[r²SCAN+rVV10] perovskite-type SrZrO3, (110) layer biaxially strained by 0%, P-1 space group, pseudocubic a axis no longer than b (remark: this method missed its lab check; r2SCAN+rVV10 missed a lab check of how strain shifts anatase's soft mode): a-axis soft-mode frequency = 116 cm⁻¹, frequency of the soft mode polarized along b = 146 cm⁻¹, soft phonon frequency for polarization along c = 146 cm⁻¹, fraction of the a-axis ionic permittivity due to the soft mode = 0.28, soft-mode fraction of the ionic dielectric constant along b = 0.14, soft-mode fraction of the ionic dielectric tensor component ε_ion,cc = 0.16
[DLPNO-CCSD(T)/CBS//B3LYP-D4 plus ωB97M-V/SMD solvation with no outer waters and a literature proton hydration energy] aqueous-phase reaction HNO2 = NO2⁻ + H⁺, ligand, in any protonation state: nitrite (remark: the same calculation in ωB97M-V/SMD missed its lab check; the method's mean absolute error on like measurements is 3.2 log units): acid dissociation exponent at 25 °C = 4.2
[rev-vdW-DF2//r²SCAN+rVV10] clean Ru(0001) surface, reaction RuO4 → RuO3* + O* at a full inhibitor layer of thiophene (bound by thiophene → C4H4S*; 2.5 per nm²), less one molecule per cell,, 1.57 nm² supercell (remark: not checked against measurements; an unconfirmed saddle; other bonds change too): apparent barrier (transition state vs. separated reactants) = -3.70 eV, ΔETS, inhibited minus uninhibited surface, each at its best site = 0.83 eV
[DFT (r2SCAN)] Cl substituting for Ru at the coincidence interface of RuAl(110) with Ti-terminated TiN(111), substitutional at the most loosely packed Ru site, 1.64 nm² per solute, 13:21 supercell matching, rotation 11.3°, in-plane strain in TiN of 1.7% and -1.2% (remark: not checked against measurements; an idealized interface, with no sites tried inside the TiN): E_seg relative to a substitutional site in bulk RuAl (negative if bound) = -1.30 eV
[DFT (r2SCAN)] Ga2O3 with an amorphous structure, O atom (bonded to 3 Ga; 3.13 Å from the defect) at an O vacancy (charge 0; the missing O was bonded to 4 Ga; nearest metals Ga at 1.5 Å, Ga at 1.8 Å, Ga at 2.3 Å, Ga at 2.3 Å and Ga at 3.4 Å) (remark: such values missed their lab check; a learned potential made the glass): C_Q (e²qQ/h) of ¹⁷O = 4.88 MHz, EFG asymmetry parameter η = 0.07
[ωB97M-V/SMD//B3LYP-D4] aqueous cleavage of the Si-O bond of Si(OSiH3)2F-OSiH3 (a cluster model of SiO2) by water (helped by NH4⁺), associative pathway, 3 additional explicit waters, etchant concentration 1 mol/L (remark: this method missed its lab check): ΔE_elec of the reactant complex vs. separated reactants = -37.7 kJ mol⁻¹, electronic energy change from the separated reactants to the first transition state (forming the Si-O bond) = -18.6 kJ mol⁻¹, electronic energy of formation of the first intermediate (adduct) from the isolated reactants = -28.7 kJ mol⁻¹, electronic energy of the hydrogen-transfer transition state (TS2) referenced to the infinitely separated reactants = -13.7 kJ mol⁻¹, relative electronic energy of the second intermediate (adduct, separated reactants set to zero) = -16.9 kJ mol⁻¹, electronic energy of the hydrogen-transfer transition state (TS3) referenced to the infinitely separated reactants = -8.1 kJ mol⁻¹
[r²SCAN+rVV10] Pbcn-phase HfO2 with Sr substituting 3.12% of the cations, compensated by O vacancies at 1.56% of O sites, zero external stress, random alloy modelled by one Hf31SrO63 SQS: mean qB(Sr) = 1.61 e, mean qB(Hf) = 2.73 e, mean qB(O) = -1.37 e
[CCSD(T)//ωB97X-D3(BJ)] the gas-phase dissociation Sr(OH)2 → Sr(OH) + OH (remark: not checked against measurements): ΔE_diss(0 K) = 4.47 eV
[RPBE//rev-vdW-DF2] SiH2I* → SiHI* + H* on Si-terminated TiSi(210) (b < c < a) (remark: not checked against measurements): ΔEr (each adsorbed species calculated separately) = 0.17 eV
[harmonic transition-state theory on r²SCAN+rVV10//rev-vdW-DF2] loss of one H atom from adsorbed HN(CH3)2 to the Mo(111) surface, leaving N(CH3)2* and H* (remark: the same calculation in rev-vdW-DF2 missed its lab check on barriers): decadic logarithm of the forward rate coefficient in s⁻¹ at 200 °C = 6.4, decadic logarithm of the forward rate coefficient in s⁻¹ at 300 °C = 7.6, decadic logarithm of the forward rate coefficient in s⁻¹ at 400 °C = 8.4, log₁₀(k_−1/s⁻¹), reverse step, per site with θ = 1 for each reacting adsorbate, T = 300 °C = -0.3, log10 γ at 300 °C, γ = reaction probability per gas-surface collision = 0.0
[r²SCAN+rVV10] 5-layer stack of BN in Ab Bc Cb Ac Cb stacking, site letters run upward through the stack, cations lowercase and anions uppercase (remark: not checked against measurements): interlayer binding energy Eb per interface = 21.47 meV/Å², electrostatic potential jump from the vacuum below to the vacuum above = 115.5 mV, vertical 2D polarization (up is positive) = 1.023 pC/m
[r²SCAN with semicore states] non-crystalline In–Ga–Zn oxide with [In]:[Ga]:[Zn] = 2:3:1, O atom (bonded to 2 In and 2 Ga at 1.92 to 2.36 Å), pristine, quenched model 1 (remark: such values missed their lab check; a learned potential made the glass): C_Q (e²qQ/h) of ¹⁷O = 2.45 MHz